DFT results

SbSiTe3 (space group R-3, No. 148) by MPB, on r2SCAN+rVV10 with the gap of HSE06 (remark: the shortest wavelength that was tried) -> shortest anomalous-dispersion wavelength λ_min of a waveguide 1493 nm
AlTa2O6 (space group P42/mnm, No. 136) by MPB, on r2SCAN with the gap of HSE06 -> shortest anomalous-dispersion wavelength λ_min of a waveguide 1425 nm
Ba2La2O5 (space group P21/c, No. 14) by MPB, on r2SCAN with the gap of HSE06 -> shortest anomalous-dispersion wavelength λ_min of a waveguide 598 nm
chalcopyrite ZnSiAs2 (space group I-42d, No. 122) by MPB, on r2SCAN with the gap of HSE06 (remark: the shortest wavelength that was tried) -> shortest anomalous-dispersion wavelength λ_min of a waveguide 779 nm
CaNb2O4 (space group Pbcm) by MPB, on r2SCAN with the gap of HSE06 -> shortest anomalous-dispersion wavelength λ_min of a waveguide 777 nm
cubic SrTiO3, gap: own by MPB, on r2SCAN with the gap of VASP's r2SCAN -> shortest anomalous-dispersion wavelength λ_min of a waveguide 844 nm
ordered MgTe0.75Se0.25 (space group P-4m2, No. 115) by MPB, on r2SCAN+rVV10 with the gap of HSE06 -> shortest anomalous-dispersion wavelength λ_min of a waveguide 793 nm
PbBi2Nb2O9 (space group I4/mmm, No. 139) by MPB, on r2SCAN with the gap of HSE06 -> shortest anomalous-dispersion wavelength λ_min of a waveguide 604 nm